* Hg2InBr (Cmcm): r2SCAN+rVV10 quadrupole coupling size (Br) 6.58 MHz, highest NQR line (Br) 3.53 MHz
* monoclinic Mg1 O6 Sr2 U1 (P2₁/c, #14): r2SCAN quadrupole coupling size (Mg) 0.568 MHz, highest NQR line (Mg) 0.168 MHz, field gradient Vzz (U) 6.41 ×10²¹ V/m², field gradient's asymmetry (U) 0.97
* hexagonal Ca2 La3 Sn3 (P6₃/mcm, #193): r2SCAN quadrupole coupling size (La) 37.9 MHz, highest NQR line (La) 7.62 MHz, field gradient Vzz (Sn) 9.12 ×10²¹ V/m², field gradient's asymmetry (Sn) 0.59
* monoclinic Li3 Mn1 Se6 V2 (C2/m, #12): r2SCAN quadrupole coupling size (V) 4.06 MHz, highest NQR line (V) 0.861 MHz
* monoclinic C₁₂H₁₀CoKN₁₀ (C2/c, #15): r2SCAN+rVV10 quadrupole coupling size (Co) 3.99 MHz, highest NQR line (Co) 0.798 MHz
* monoclinic Cr2 O5 Ti1 (C2/c, #15): r2SCAN+U quadrupole coupling size (Ti) 38.5 MHz, highest NQR line (Ti) 8.09 MHz
* MgRuIn4 (I4/mcm): r2SCAN quadrupole coupling size (Ru) 48.1 MHz, highest NQR line (Ru) 14.4 MHz, field gradient Vzz (In) -15.8 ×10²¹ V/m², field gradient's asymmetry (In) 0.87, quadrupole coupling size (In) 294 MHz, highest NQR line (In) 45.9 MHz
* monoclinic Co1 Li1 Se3 Ti1 (P2₁/m, #11): r2SCAN quadrupole coupling size (Co) 38.7 MHz, highest NQR line (Co) 8.26 MHz, field gradient Vzz (Ti) -2.58 ×10²¹ V/m², field gradient's asymmetry (Ti) 0.05, quadrupole coupling size (Ti) 15.4 MHz, highest NQR line (Ti) 3.30 MHz